First-principles data

| Crystal | Symmetry | System | Theory | Result |
|---|---|---|---|---|
| W2CuLi2O8 | P-1, No. 2 | (2-10)-oriented surface, outermost layer O (out of CuO4), subsurface LiO2, W, CuO3 (out of CuO4) and W | DFT-r2SCAN | outward relaxation of surface O atoms relative to the slab center -0.18 Å |
| BexV1−xTe (x = 0.933) | F-43m, No. 216 | random alloy | DFT-r2SCAN | heat of formation -0.43 eV/atom |
| Cu2Cd0.25Mn0.75SnS4 | I-42m, No. 121 | random alloy | DFT-r2SCAN | heat of formation -0.58 eV/atom |
| potassium germyl | P21/m, No. 11 | point defect K_i, μ_i fixed by the host's decomposition phases | r2SCAN with HSE06 band edges | defect formation energy of the +1 charge state for E_F at the valence band edge -0.59 eV; defect formation energy of the 0 charge state for E_F at the valence band edge 2.34 eV; defect formation energy of the -1 charge state for E_F at the valence band edge 5.75 eV |